When WO/t-WSi$_2$(112) (Si-terminated) is calculated with rev-vdW-DF2 (remark: this method missed its lab check), the formation energy referenced to solid W and gas-phase H$_2$O and H$_2$ is -0.41 eV.
We ran HSE06 (relaxed in HSE06) on one H2O molecule incorporated in a-In$_2$O$_3$ (intact or as two OH groups) (mean over sites beside voids, Fermi level at the conduction band minimum, against water vapour) (remark: a learned potential made the glass; not checked against measurements, and a related check on crystals missed; without dispersion) and found that its formation energy (charge 0, as two hydroxyls) is -1.14 eV and its formation energy (charge 0, as a whole molecule) is -0.46 eV.